Simulation summary

4H-SiC, carbon vacancy, C_k site, net magnetic moment 0 μB when the charge is +2 and 1 μB when it is +1 by r²SCAN + one-dimensional multiphonon theory with HSE06 coupling (remark: such values missed their lab check badly, and real capture can be far faster) → direct nonradiative multiphonon hole capture cross section at room temperature, initial charge state +1 1.7e-19 cm²
alpha-quartz SiO2, carbon atom occupying an oxygen lattice site, total spin moment of 1 μB in the +1 charge state and 2 μB in the 0 charge state, with a metastable structure in the 0 charge state by HISS + one-dimensional multiphonon theory with HSE06 coupling (remark: one charge is never the lowest (negative U); one vibration describes it poorly; from an extrapolated curve; near or past the s-wave limit, so it only shows fast capture; such values missed their lab check badly, and real capture can be far faster) → σ_n (direct multiphonon, 300 K, q = +1) 3.4e-13 cm²
diamond cubic Si, substitutional indium complexed with substitutional gold, μ_tot(q = +1) = 1 μB, μ_tot(q = 0) = 2 μB by DD-r²SCAN + one-dimensional multiphonon theory with HSE06 coupling (remark: the spin is unsure; from an extrapolated curve; other routes probably dominate; such values missed their lab check badly, and real capture can be far faster) → direct nonradiative multiphonon hole capture cross section at room temperature, initial charge state 0 5.4e-16 cm²
baddeleyite-type HfO2, oxygen self-interstitial, μ_tot(q = -1) = 1 μB, μ_tot(q = -2) = 0 μB by HISS + one-dimensional multiphonon theory with HSE06 coupling (remark: one charge is never the lowest (negative U); the host also self-traps holes; from an extrapolated curve; other routes probably dominate; near or past the s-wave limit, so it only shows fast capture; such values missed their lab check badly, and real capture can be far faster) → direct nonradiative multiphonon hole capture cross section at room temperature, initial charge state -2 3.2e-16 cm²
monoclinic ZrO2 (P21/c), Cr on Zr's site, net spin 2 μB at charge 0 and 3 μB at charge -1 by r²SCAN + one-dimensional multiphonon theory with HSE06 coupling (remark: such values missed their lab check badly, and real capture can be far faster) → σ_n (direct multiphonon, 300 K, q = 0) 2.1e-21 cm²
CuAu-I ordered In0.5Ga0.5As (P-4m2), indium vacancy, μ_tot(q = -1) = 2 μB, μ_tot(q = -2) = 1 μB by HSE06 + one-dimensional multiphonon theory (remark: from an extrapolated curve; other routes probably dominate; such values missed their lab check badly, and real capture can be far faster) → direct nonradiative multiphonon hole capture cross section at room temperature, initial charge state -2 2.6e-16 cm², direct nonradiative multiphonon hole capture cross section at T = 150 K, initial charge state -2 5e-18 cm², direct nonradiative multiphonon hole capture cross section at T = 450 K, initial charge state -2 1.9e-15 cm², C_p (300 K, direct multiphonon capture, defect charge q = -2 before capture) 4.5e-09 cm³/s, E_a of the hole-capture cross-section σ_p(T) around 300 K (initial charge state q = -2) 0.14 eV
B4 ZnO, zinc vacancy, μ_tot(q = 0) = 2 μB, μ_tot(q = -1) = 1 μB by HISS + one-dimensional multiphonon theory with HSE06 coupling (remark: from an extrapolated curve; such values missed their lab check badly, and real capture can be far faster) → σ_n (direct multiphonon, 300 K, q = 0) 7.6e-20 cm²
wurtzite AlN (P63mc), interstitial C, net spin 2 μB at charge 0 and 1 μB at charge -1, in a metastable form at charge 0 by HSE06 + one-dimensional multiphonon theory (remark: the spin is unsure; depends on where the coupling is taken; such values missed their lab check badly, and real capture can be far faster) → σ_n (direct multiphonon, 300 K, q = 0) 1.2e-17 cm², σ_n (direct multiphonon, 150 K, q = 0) 9.2e-18 cm², σ_n (direct multiphonon, 450 K, q = 0) 1.8e-17 cm², nonradiative electron capture coefficient at room temperature, direct multiphonon emission, for a center initially in charge state 0 2.5e-10 cm³/s, apparent activation energy for thermally activated electron capture, from σ_n(T) near 300 K, capture at charge 0 0.02 eV
wurtzite GaN (P63mc), interstitial tungsten, total spin moment of 1 μB in the +3 charge state and 2 μB in the +2 charge state, with a metastable structure in the +2 charge state by HISS + one-dimensional multiphonon theory with HSE06 coupling (remark: from an extrapolated curve; near or past the s-wave limit, so it only shows fast capture; depends on where the coupling is taken; such values missed their lab check badly, and real capture can be far faster) → σ_n (direct multiphonon, 300 K, q = +3) 8.3e-17 cm²
β-Si3N4 (P63/m), niobium atom occupying a silicon lattice site, μ_tot(q = -1) = 2 μB, μ_tot(q = -2) = 1 μB by r²SCAN + one-dimensional multiphonon theory with HSE06 coupling (remark: such values missed their lab check badly, and real capture can be far faster) → σ_n (direct multiphonon, 300 K, q = -1) 1.3e-17 cm²
InGaZnO4 (P2/m), vacancy of Ga, with its cations ordered, net spin 1 μB at charge -2 and 0 μB at charge -3 by r²SCAN + one-dimensional multiphonon theory with HSE06 coupling (remark: one charge is never the lowest (negative U); the same atoms are lower as another defect; less sure for a partly filled level; other routes probably dominate; such values missed their lab check badly, and real capture can be far faster) → σ_n (direct multiphonon, 300 K, q = -2) 1.7e-21 cm²
tetragonal HfSiO4 (I41/amd), phosphorus atom occupying a silicon lattice site, μ_tot(q = +1) = 0 μB, μ_tot(q = 0) = 1 μB by r²SCAN + one-dimensional multiphonon theory with HSE06 coupling (remark: one charge is never the lowest (negative U); the carrier changes its orbital on the way; from an extrapolated curve; other routes probably dominate; such values missed their lab check badly, and real capture can be far faster) → σ_n (direct multiphonon, 300 K, q = +1) 3.9e-21 cm²
β-Ga2O3 (C2/m), carbon atom occupying an oxygen lattice site, O site with Ga coordination number 3 and average bond distance 1.87 Å, supercell moment 0 μB for charge +2, 1 μB for charge +1, metastable atomic arrangement for charge +2 by r²SCAN + one-dimensional multiphonon theory with HSE06 coupling (remark: one charge is never the lowest (negative U); a lower electronic state was found; the host also self-traps holes; the repulsion is overstated; such values missed their lab check badly, and real capture can be far faster) → direct nonradiative multiphonon hole capture cross section at room temperature, initial charge state +1 6.1e-22 cm²
diamond (C), substitutional ruthenium, μ_tot(q = +1) = 1 μB, μ_tot(q = 0) = 0 μB by HISS + one-dimensional multiphonon theory with HSE06 coupling (remark: from an extrapolated curve; other routes probably dominate; such values missed their lab check badly, and real capture can be far faster) → direct nonradiative multiphonon hole capture cross section at room temperature, initial charge state 0 2.7e-22 cm²
HfZrO4 (Pc), Ga on Hf's site, net spin 0 μB at charge -1 and 1 μB at charge -2 by DD-r²SCAN + one-dimensional multiphonon theory with HSE06 coupling (remark: one charge is never the lowest (negative U); from an extrapolated curve; such values missed their lab check badly, and real capture can be far faster) → σ_n (direct multiphonon, 300 K, q = -1) 5.4e-19 cm²
sinoite (Si2N2O), oxygen vacancy, μ_tot(q = 0) = 0 μB, μ_tot(q = -1) = 1 μB by DD-r²SCAN + one-dimensional multiphonon theory with HSE06 coupling (remark: from an extrapolated curve; such values missed their lab check badly, and real capture can be far faster) → σ_n (direct multiphonon, 300 K, q = 0) 3.4e-16 cm²
diamond-cubic Ge (Fd-3m), N on Ge's site next to Si on Ge's site, net spin 1 μB at charge 0 and 0 μB at charge -1 by HISS + one-dimensional multiphonon theory with HSE06 coupling (remark: from an extrapolated curve; such values missed their lab check badly, and real capture can be far faster) → σ_n (direct multiphonon, 300 K, q = 0) 1.6e-14 cm²
cubic MgO (Fm-3m), sulfur atom occupying an oxygen lattice site, μ_tot(q = +2) = 0 μB, μ_tot(q = +1) = 1 μB by DD-r²SCAN + one-dimensional multiphonon theory with HSE06 coupling (remark: a lower electronic state was found; one vibration describes it poorly; such values missed their lab check badly, and real capture can be far faster) → direct nonradiative multiphonon hole capture cross section at room temperature, initial charge state +1 1.9e-19 cm²
cubic In2O3, oxygen self-interstitial, μ_tot(q = +1) = 1 μB, μ_tot(q = 0) = 0 μB by HSE06 + one-dimensional multiphonon theory (remark: the host also self-traps holes; from an extrapolated curve; near or past the s-wave limit, so it only shows fast capture; such values missed their lab check badly, and real capture can be far faster) → direct nonradiative multiphonon hole capture cross section at room temperature, initial charge state 0 6.1e-15 cm², direct nonradiative multiphonon hole capture cross section at T = 150 K, initial charge state 0 9.6e-15 cm², direct nonradiative multiphonon hole capture cross section at T = 450 K, initial charge state 0 4.5e-15 cm², C_p (300 K, direct multiphonon capture, defect charge q = 0 before capture) 3.2e-08 cm³/s, E_a of the hole-capture cross-section σ_p(T) around 300 K (initial charge state q = 0) -0.02 eV
zinc-blende SiGe (F-43m), C on Si's site next to a vacancy of Si, an ordered alloy, net spin 1 μB at charge -1 and 0 μB at charge -2 by DD-r²SCAN + one-dimensional multiphonon theory with HSE06 coupling (remark: the spin is unsure; the same atoms are lower as another defect; a lower electronic state was found; from an extrapolated curve; such values missed their lab check badly, and real capture can be far faster) → σ_n (direct multiphonon, 300 K, q = -1) 9.6e-17 cm²